r2SCAN+rVV10 and r2SCAN gives CaGeTe2 (Pm) an elastic stiffness constant C11 of 60.5 GPa, an elastic stiffness constant C12 of 33.2 GPa, an elastic stiffness constant C13 of 7.2 GPa, an elastic stiffness constant C22 of 78.3 GPa, an elastic stiffness constant C23 of 7.9 GPa and an elastic stiffness constant C33 of 84.3 GPa.

r2SCAN+rVV10 and r2SCAN predicts that orthorhombic MgCaSrAs2 (No. 36) has an elastic stiffness constant C44 of 29.6 GPa, an elastic stiffness constant C55 of 39.6 GPa and an elastic stiffness constant C66 of 44.8 GPa.

r2SCAN+U and PBEsol+U gives orthorhombic MnCu2YSr2O7 (No. 46) an elastic stiffness constant C11 of 197 GPa, an elastic stiffness constant C12 of 69.0 GPa, an elastic stiffness constant C13 of 65.5 GPa, an elastic stiffness constant C22 of 251 GPa, an elastic stiffness constant C23 of 92.5 GPa and an elastic stiffness constant C33 of 258 GPa.

r2SCAN meta-GGA predicts that monoclinic VBiO4 (No. 5) has an elastic stiffness constant C46 of -4.8 GPa.

r2SCAN meta-GGA gives orthorhombic ZnCa3O4 (No. 31) an elastic stiffness constant C44 of 57.0 GPa, an elastic stiffness constant C55 of 57.7 GPa and an elastic stiffness constant C66 of 11.4 GPa.

r2SCAN meta-GGA gives tetragonal Cu2SrSiS4 (No. 121) an elastic stiffness constant C11 of 112 GPa, an elastic stiffness constant C12 of 72.4 GPa, an elastic stiffness constant C13 of 55.6 GPa, an elastic stiffness constant C33 of 58.6 GPa, an elastic stiffness constant C44 of 29.9 GPa and an elastic stiffness constant C66 of 35.7 GPa.

r2SCAN and HSE06 predicts that hexagonal AlZnGd3S7 (No. 173) has an elastic stiffness constant C11 of 107 GPa, an elastic stiffness constant C12 of 27.4 GPa, an elastic stiffness constant C13 of 42.0 GPa, an elastic stiffness constant C33 of 80.7 GPa and an elastic stiffness constant C44 of 33.2 GPa.

r2SCAN meta-GGA gives trigonal SbB2O4F (No. 145) an elastic stiffness constant C11 of 137 GPa, an elastic stiffness constant C12 of 33.3 GPa, an elastic stiffness constant C13 of 41.7 GPa, an elastic stiffness constant C33 of 217 GPa, an elastic stiffness constant C44 of 51.8 GPa and an elastic stiffness constant C14 of -3.3 GPa.